{"compound": "Pd₈In₂Sb (palladium indium antimonide)", "space_group": "#12", "method": "r2SCAN meta-GGA", "EFG Vzz (In) [×10²¹ V/m²]": -5.63, "ηQ(In)": 0.78, "magnitude of the In quadrupole coupling constant [MHz]": 105, "highest-frequency In NQR line [MHz]": 16.6, "EFG Vzz (Sb) [×10²¹ V/m²]": -8.54, "ηQ(Sb)": 0.11}
{"compound": "intermetallic NiIrGa", "space_group": "#12", "method": "r2SCAN meta-GGA", "EFG Vzz (Ga) [×10²¹ V/m²]": -2.96, "ηQ(Ga)": 0.08, "magnitude of the Ga quadrupole coupling constant [MHz]": 12.2, "highest-frequency Ga NQR line [MHz]": 6.13}
{"compound": "La₃WO₆(BO₃)", "space_group": "#173", "method": "r2SCAN meta-GGA", "EFG Vzz (La) [×10²¹ V/m²]": -12.4, "ηQ(La)": 0.27, "magnitude of the La quadrupole coupling constant [MHz]": 61.5, "highest-frequency La NQR line [MHz]": 13.1, "EFG Vzz (W) [×10²¹ V/m²]": -33.3, "ηQ(W)": 0.00}
{"compound": "intermetallic NpNi₄Hg", "space_group": "#216", "method": "r2SCAN meta-GGA", "EFG Vzz (Ni) [×10²¹ V/m²]": -4.45, "ηQ(Ni)": 0.00, "magnitude of the Ni quadrupole coupling constant [MHz]": 17.4, "highest-frequency Ni NQR line [MHz]": 8.72}